Calculated properties

Within DFT-r2SCAN, La4Pd12Al in Im-3m is found to have a permittivity at 633 nm (ε1) of 9.3 and a permittivity at 633 nm (ε2) of 16.

Nb3Ru3Ir2 in Pmmm was studied in DFT-r2SCAN, where its energy of formation equals -0.4 eV per atom.

Sr2GeSe2S2 in P2_1/m was studied in DFT-HSE06, where its calculated band gap equals 2.6 eV.

Within DFT-r2SCAN, Ba2Ca2Mg3 in Cmmm is found to have a density of 2.57 g/cm³.

Y2MgNi2 in Cmmm was studied in DFT-r2SCAN, where its reflectance (450 nm) equals 52 %, its reflectance (550 nm) equals 57 %, its reflectance (633 nm) equals 57 % and its reflectance (650 nm) equals 58 %.

Within DFT-r2SCAN, Rb3Au2I in I4/mmm is found to have a nearest neighbours (Rb–Au) of 3.47 Å and a nearest neighbours (Rb–I) of 3.57 Å.

Cd2SnSiAs4 in I-42m was studied in DFT-HSE06, where its calculated least direct gap equals 0.15 eV and its calculated band gap with spin-orbit coupling equals 0.00 eV.

LaIr3Si7 in R-3c was studied in DFT-r2SCAN, where its mean Bader basin volume (La) equals 18.0 Å³, its mean Bader basin volume (Ir) equals 21.4 Å³ and its mean Bader basin volume (Si) equals 13.0 Å³.

Within DFT-r2SCAN, Sc6SnS4 in Cmcm is found to have an energy of formation of -1.7 eV per atom.

AgCuPO4 in P21/c was studied in DFT-r2SCAN, where its mean Bader charge (Ag) equals 0.73 e, its mean Bader charge (Cu) equals 1.27 e, its mean Bader charge (P) equals 3.86 e and its mean Bader charge (O) equals -1.46 e.

Within DFT-r2SCAN, K3Co2Br8 in R-3m is found to have a mean spins with what they induce (Co) of 3.52 μB.

Within DFT-r2SCAN, Y3IrPt2Zn3 in P-62m is found to have an elastic constant (C11) of 156 GPa, an elastic constant (C12) of 88.0 GPa, an elastic constant (C13) of 95.6 GPa, an elastic constant (C33) of 146 GPa and an elastic constant (C44) of 44.2 GPa.